[B2GP-PLYP-D3(BJ)//ωB97X-D3(BJ)] gaseous SnH3(NEt2), name: (diethylamido)trihydridotin (remark: not checked against measurements): IE_v = 7.85 eV, IP_ad = 7.28 eV
[harmonic transition-state theory on RPBE//rev-vdW-DF2] decomposition of surface-bound CH3NH2 to surface-bound CH3 and NH2 on silicon-terminated CoSi2(111): log10 k_fwd (s⁻¹) at 200 °C = -4.0, log10 k_fwd (s⁻¹) at 300 °C = -0.8, log10 k_fwd (s⁻¹) at 400 °C = 1.5, log10 of the reverse rate constant in s⁻¹ at 300 °C, per site at unit coverages = -5.6, log10 of the reaction probability per incident gas molecule at 300 °C = -13.0